compound & symmetry & method & result & measured \\
\hline
RbMn2Cd2P3 & R3m & r2SCAN+rVV10 & theoretical density 4.64 g cm⁻³; energy relative to the most stable decomposition products 59 meV per atom; E$_{coh}$ 3.04 eV atom⁻¹ & - \\
cubic Li$_3$Gd$_2$NiSn$_2$ & Pn-3m, cubic & r2SCAN & calculated electronic band gap 0.00 eV & - \\
orthorhombic HgSnF$_8$ & Cmmm, orthorhombic & optB86b-vdW & formation enthalpy -1.71 eV atom⁻¹ & - \\
K2CdO2 & Pbcn & r2SCAN+rVV10 & theoretical density 3.95 g cm⁻³; energy relative to the most stable decomposition products -20 meV per atom; E$_{coh}$ 3.11 eV atom⁻¹ & - \\
rhombohedral Sr$_3$Pr$_4$O$_9$ & R3, rhombohedral & r2SCAN & theoretical density 5.53 g cm⁻³; energy relative to the most stable decomposition products 107 meV per atom & - \\
K2CoFe2O6 & C222 & r2SCAN+U & volume per atom 17.1 A^3/atom & - \\
B3 BeSe & - & HSE06 & volume per atom 17.1 A^3/atom & - \\
triclinic K$_3$Pb$_2$Cl$_8$ & P-1, triclinic & r2SCAN+rVV10 & theoretical density 2.86 g cm⁻³; energy relative to the most stable decomposition products 106 meV per atom; E$_{coh}$ 3.16 eV atom⁻¹ & - \\
monoclinic KSc$_2$InSe$_4$ & C2/m, monoclinic & r2SCAN+rVV10 & volume per atom 25.4 A^3/atom & - \\
tetragonal Rb$_2$MnCl$_4$F$_2$ & I4/mmm, tetragonal & r2SCAN+rVV10 & volume per atom 23.6 A^3/atom & - \\
triclinic Ca$_2$Ni$_5$O$_{12}$ & P-1, triclinic & PBEsol & calculated smallest direct gap 0.58 eV & - \\
trigonal Na$_3$MnThCl$_9$ & P321, trigonal & r2SCAN+U+rVV10 & largest atomic magnetic moment 4.49 μ_B; net magnetization 0.00 T; energy of the lowest non-ferromagnetic order relative to the ferromagnetic state -26 meV per magnetic atom & - \\
hexagonal Fe$_4$MoO$_8$ & P6$_3$mc, hexagonal & r2SCAN+U & largest atomic magnetic moment 3.88 μ_B; net magnetization 0.64 T; energy of the lowest non-ferromagnetic order relative to the ferromagnetic state -66 meV per magnetic atom & - \\
orthorhombic MnTiCl$_4$ & Imma, orthorhombic & r2SCAN+U & theoretical density 2.80 g cm⁻³; energy relative to the most stable decomposition products 7 meV per atom & - \\
trigonal Rh$_6$Hg$_2$B & P-3m1, trigonal & r2SCAN & magnetic moment 0.00 μB/atom & - \\
hexagonal ZrZn$_2$ & P6$_3$/mmc, hexagonal & r2SCAN & calculated electronic band gap 0.00 eV & ZrZn2 (phase not stated): band gap 0 eV (a metal, no gap) \\